DFT results

Within PBE0-D3(BJ)//ωB97X-D3(BJ), dissociative electron capture by Y(SH)3 in the gas phase giving Y(SH)2 + SH⁻ (remark: not checked against measurements) is found to have a minimum energy thermochemically required for the reaction at 0 K of 1.85 eV.
the gas-phase dissociative ionization e⁻ + SiEt(OMe)3 → SiEt(OMe)2⁺ + OCH3 + 2 e⁻ was studied in r2SCAN-D4//ωB97X-D3(BJ) (remark: not checked against measurements), where its minimum energy thermochemically required for the reaction at 0 K equals 10.86 eV.
the gas-phase ion-pair formation e⁻ + SnHCl2 → SnHCl⁺ (rearranged) + Cl⁻ + e⁻ was studied in B2GP-PLYP-D3(BJ)//ωB97X-D3(BJ) (remark: not checked against measurements), where its minimum energy thermochemically required for the reaction at 0 K equals 7.34 eV.
the gas-phase ion-pair formation e⁻ + GeH(OMe)3 → Ge(OMe)3⁺ + H⁻ + e⁻ was studied in PBE0-D3(BJ)//ωB97X-D3(BJ) (remark: not checked against measurements), where its minimum energy thermochemically required for the reaction at 0 K equals 9.86 eV.
the gas-phase dissociative electron attachment e⁻ + Ir(acac)2 → Ir(acac)⁻ + acac (acac: acetylacetonato) was studied in ωB97M-V//ωB97X-D3(BJ) (remark: not checked against measurements; a ground state's spin is unsure), where its minimum energy thermochemically required for the reaction at 0 K equals 4.32 eV.
Within ωB97M-V//ωB97X-D3(BJ), the OsS2 + S⁻ channel of DEA to gaseous OsS3 (remark: not checked against measurements) is found to have a minimum energy thermochemically required for the reaction at 0 K of 2.55 eV.
Within PBE0-D3(BJ)//ωB97X-D3(BJ), the reaction S2Cl2(g) + e⁻ → SCl⁺(g) + SCl(g) + 2e⁻ (parent molecule: disulfur dichloride) (remark: not checked against measurements) is found to have a minimum energy thermochemically required for the reaction at 0 K of 12.21 eV.
Within PBE0-D3(BJ)//ωB97X-D3(BJ), the gas-phase dissociative electron attachment e⁻ + Rh(acac)(C2H4) → Rh(acac)⁻ + C2H4 (acac: acetylacetonato) (remark: not checked against measurements; a ground state's spin is unsure) is found to have a minimum energy thermochemically required for the reaction at 0 K of 1.31 eV.
Within ωB97M-V//ωB97X-D3(BJ), the gas-phase dissociative ionization e⁻ + Hf(CF3)Cl3 → HfCl3⁺ + CF3 + 2 e⁻ (remark: not checked against measurements) is found to have a minimum energy thermochemically required for the reaction at 0 K of 11.01 eV.
Within PBE0-D3(BJ)//ωB97X-D3(BJ), the gas-phase dissociative electron attachment e⁻ + SnMeBr3 → SnMeBr2⁻ + Br (remark: not checked against measurements) is found to have a minimum energy thermochemically required for the reaction at 0 K of 0.11 eV.
Within r2SCAN-D4//ωB97X-D3(BJ), the gas-phase dissociative ionization e⁻ + GeF4(PMe3) → GeF4 + PMe3⁺ + 2 e⁻ (remark: not checked against measurements) is found to have a minimum energy thermochemically required for the reaction at 0 K of 8.50 eV.
Within CCSD(T)//ωB97X-D3(BJ), dissociative electron ionisation of an isolated ReF3 molecule into ReF2⁺, atomic fluorine and 2 outgoing electrons (remark: not checked against measurements) is found to have a minimum energy thermochemically required for the reaction at 0 K of 13.75 eV.
Within r2SCAN-D4//ωB97X-D3(BJ), the gas-phase dissociative electron attachment e⁻ + OsCp → Os⁻ + Cp (remark: not checked against measurements; a structure keeps a stray imaginary mode) is found to have a minimum energy thermochemically required for the reaction at 0 K of 2.33 eV.
the gas-phase ion-pair formation e⁻ + Ga(OEt)2 → Ga(OEt)⁺ + OEt⁻ + e⁻ was studied in CCSD(T)//ωB97X-D3(BJ) (remark: not checked against measurements), where its minimum energy thermochemically required for the reaction at 0 K equals 8.95 eV.
the gas-phase ion-pair formation e⁻ + TeMe(SMe) → TeMe⁺ + SMe⁻ + e⁻ was studied in PBE0-D3(BJ)//ωB97X-D3(BJ) (remark: not checked against measurements), where its minimum energy thermochemically required for the reaction at 0 K equals 8.79 eV.
Within PBE0-D3(BJ)//ωB97X-D3(BJ), dissociative electron ionisation of an isolated ReI5 molecule into ReI4⁺, atomic iodine and 2 outgoing electrons (remark: not checked against measurements) is found to have a minimum energy thermochemically required for the reaction at 0 K of 8.87 eV.
Within ωB97M-V//ωB97X-D3(BJ), the RuBr + O⁻ channel of DEA to gaseous RuOBr (remark: not checked against measurements; unsure, as CCSD(T) disagrees; a ground state's spin is unsure) is found to have a minimum energy thermochemically required for the reaction at 0 K of 2.85 eV.
the gas-phase dissociative ionization e⁻ + n-Si4H10 → Si2H5⁺ + Si2H5 + 2 e⁻ (parent molecule: tetrasilane) was studied in B2GP-PLYP-D3(BJ)//ωB97X-D3(BJ) (remark: not checked against measurements), where its minimum energy thermochemically required for the reaction at 0 K equals 10.67 eV.
the gas-phase dissociative ionization e⁻ + MoO2Cl(OMe) → MoO2(OMe)⁺ + Cl + 2 e⁻ was studied in ωB97M-V//ωB97X-D3(BJ) (remark: not checked against measurements), where its minimum energy thermochemically required for the reaction at 0 K equals 12.91 eV.
the dissociative (e,2e) reaction of gas-phase CrO2Cl2 leading to neutral CrOCl2 and the O⁺ ion was studied in CCSD(T)//ωB97X-D3(BJ) (remark: not checked against measurements; some of this molecule's thresholds have a large triples correction), where its minimum energy thermochemically required for the reaction at 0 K equals 17.97 eV.
Within ωB97M-V//ωB97X-D3(BJ), the NbBr3 + O⁻ channel of DEA to gaseous NbOBr3 (remark: not checked against measurements; unsure, as CCSD(T) disagrees) is found to have a minimum energy thermochemically required for the reaction at 0 K of 5.80 eV.
Hf–H bond cleavage on electron attachment to gas-phase HfH giving H⁻ and neutral Hf was studied in ωB97M-V//ωB97X-D3(BJ) (remark: not checked against measurements; an atom's spin-orbit lowering may be too small), where its minimum energy thermochemically required for the reaction at 0 K equals 1.99 eV.
Within r2SCAN-D4//ωB97X-D3(BJ), dissociative electron ionisation of an isolated GeH(NH2)3 molecule into Ge(NH2)3⁺, atomic hydrogen and 2 outgoing electrons (remark: not checked against measurements) is found to have a minimum energy thermochemically required for the reaction at 0 K of 9.44 eV.
the gas-phase dissociative ionization e⁻ + MoO2ClBr → MoO2Br + Cl⁺ + 2 e⁻ was studied in r2SCAN-D4//ωB97X-D3(BJ) (remark: not checked against measurements), where its minimum energy thermochemically required for the reaction at 0 K equals 17.41 eV.
Within PBE0-D3(BJ)//ωB97X-D3(BJ), the gas-phase dissociative electron attachment e⁻ + CHF2I → CHFI⁻ + F (remark: not checked against measurements) is found to have a minimum energy thermochemically required for the reaction at 0 K of 3.45 eV.
the gas-phase dissociative electron attachment e⁻ + AlMe2(OCH2CF3) → AlMe(OCH2CF3) + CH3⁻ was studied in B2GP-PLYP-D3(BJ)//ωB97X-D3(BJ) (remark: not checked against measurements), where its minimum energy thermochemically required for the reaction at 0 K equals 3.53 eV.
Within CCSD(T)//ωB97X-D3(BJ), dissociative electron ionisation of an isolated Si2H5Cl molecule into Si2H5⁺, atomic chlorine and 2 outgoing electrons (parent molecule: chlorodisilane) (remark: not checked against measurements) is found to have a minimum energy thermochemically required for the reaction at 0 K of 12.12 eV.
the gas-phase dissociative ionization e⁻ + WOCl4(NCMe) → WOCl3(NCMe) + Cl⁺ + 2 e⁻ (NCMe: acetonitrile) was studied in r2SCAN-D4//ωB97X-D3(BJ) (remark: not checked against measurements), where its minimum energy thermochemically required for the reaction at 0 K equals 15.76 eV.
Within PBE0-D3(BJ)//ωB97X-D3(BJ), the gas-phase dissociative electron attachment e⁻ + Zn(OH)(hfac) → Zn(hfac)⁻ + OH (hfac: hexafluoroacetylacetonato) (remark: not checked against measurements) is found to have a minimum energy thermochemically required for the reaction at 0 K of 1.63 eV.
Within PBE0-D3(BJ)//ωB97X-D3(BJ), the ionizing electron–Ir(OH)2 collision producing Ir(OH) + OH⁺ + 2e in the gas phase (remark: not checked against measurements; a ground state's spin is unsure) is found to have a minimum energy thermochemically required for the reaction at 0 K of 16.89 eV.
the gas-phase ion-pair formation e⁻ + Ni(CO)2(OH2) → Ni(CO)(OH2)⁻ + CO⁺ + e⁻ was studied in CCSD(T)//ωB97X-D3(BJ) (remark: not checked against measurements; some of this molecule's thresholds have a large triples correction; spin-contaminated), where its minimum energy thermochemically required for the reaction at 0 K equals 15.13 eV.
e + InF3(C2H4) → C2H4 + InF3+ + 2e (dissociative ionization, gas phase) was studied in B2GP-PLYP-D3(BJ)//ωB97X-D3(BJ) (remark: not checked against measurements), where its minimum energy thermochemically required for the reaction at 0 K equals 13.95 eV.